Formula	Space group	Case	Method	Result
Hf2CSe(11-20) surface	R3m	8.4 Å thick layer	PET-OMAD-S (machine-learned potential)	surface formation energy 2.13 J/m²
TaFe	Pm-3m	(110) surface, 6.4 Å film	PBEsol+DMFT	largest persistent d-electron local moment in the paramagnet 0.539 μ_B; largest equal-time local magnetic moment of any d shell 1.802 μ_B; effective mass enhancement 1.476